Calculated properties

[r²SCAN+rVV10] CaCO3 (001) [P-1], t_film = 12.5 Å: VBM depth below vacuum = 6.30 eV
[r2SCAN meta-GGA] Rb2FeI4 [P21], Te substitutional on I (TeI) (site 1 of 4), 1/16 substitution: lattice constant a = 7.792 Å, lattice parameter b = 8.269 Å, lattice parameter c = 10.34 Å, average distance from the dopant atom to the nearest neighboring atom = 2.449 Å, relative change in volume per atom = -0.299 %
[DFT (PBEsol)] CsNa2TaSe2S2 [Fmm2]: m_e* = 1.00 m_0
[DFT-LDA] Mg4AuSn [R-3m], neutral interstitial Au (Au_i), 24-atom cell, μ_i = μ_i(pure element) (remark: doubtful: it includes the strain energy of another functional's geometry): formation energy = -0.91 eV
[r2SCAN meta-GGA] Ag4Zn4In3Ga [P3m1]: electronic density of states near the Fermi level (within about 0.4 eV) = 0.325 states/eV per atom, frequency of the highest optical mode at Γ in the computed cell = 174.9 cm-1, enthalpy of mixing ΔH_mix from the P3m1 end members AgZnGa and AgZnIn = 4.408 meV per atom
[HSE06 hybrid DFT] Pb6STe5 (10-10) [P-3m1], t_film = 7.8 Å: mean nearest-neighbour distance = 2.973 Å, geometric slab thickness excluding atomic radii = 7.170 Å, minimum interatomic distance = 2.743 Å
[DFT (PBEsol)] SrCaMgPSb [Cmc21]: m_e* = 0.29 m_0
[rev-vdW-DF2] ZrTi2V6Mn3 [Immm]: calculated energy band gap = 0.00 eV
[vdW-DF-cx] Fe8Si (110) [I4/mmm], t_film = 10.3 Å: work function = 4.63 eV
[sX-LDA] MgCd2Te3 (110) [Cmc21], t_film = 4.5 Å: calculated direct band gap = 2.897 eV
[HSE12] Zn5S2SeTe2 [Cm]: calculated direct band gap = 2.260 eV
[r²SCAN+SOC] RhPt5 [P4/mmm], Pd substituting for Pt (site 3 of 3), 1 in 45: electronic density of states near the Fermi level (within about 0.4 eV) = 1.410 states/eV per atom